Simulation summary

[r²SCAN with spin–orbit coupling] orthorhombic Ce(AsO4)F [No. 62], electrons (remark: The undoped crystal's own electrons and holes change the coefficient by 10 μV/K or more up to 10¹⁸ per cm³ at 900 K, and the second set's often at heavier doping and lower temperature too. Those values hang on the gap, and on giving electrons and holes the same relaxation time. r2SCAN usually makes a gap too narrow. HSE06 gives these bands a gap of 3.17 eV; The electrons are so heavy that they may hop rather than move in bands, which the calculation assumes): highest power factor over relaxation time (300 K) = 1.3 ×10¹⁰ W/(m K² s), highest power factor over relaxation time (600 K) = 1.4 ×10¹⁰ W/(m K² s), highest power factor over relaxation time (900 K) = 1.3 ×10¹⁰ W/(m K² s)
[r²SCAN with spin–orbit coupling] ZnAl2Se3S [P1], holes: Seebeck coefficient at 900 K (doping 1e+18 per cm³) = 795 μV/K, Seebeck coefficient at 900 K (doping 1e+19 per cm³) = 596 μV/K, Seebeck coefficient at 900 K (doping 1e+20 per cm³) = 398 μV/K, Seebeck coefficient at 900 K (doping 1e+21 per cm³) = 204 μV/K